DFT results

low-density a-InGaZnO4 (ρ = 5.53 g/cm³), O atom (neighbours Ga at 1.93 Å (which has 4 O), Ga at 1.96 Å (4 O), Ga at 1.97 Å (4 O), Ga at 2.13 Å (5 O); 2.21 Å from the defect) at an O vacancy (charge +2; the missing O was bonded to 2 Ga and 1 Zn; nearest metals Ga at 1.8 Å, Zn at 2.0 Å, Ga at 2.1 Å, Ga at 3.3 Å and Ga at 3.7 Å), broadened by 1 eV, energy scale aligned to the experimental peak of ZnO
functional: r2SCAN with a full core hole
remark: not checked against measurements; a learned potential made the glass
height of the only peak in the O K-edge absorption cross-section: 1.45 Mb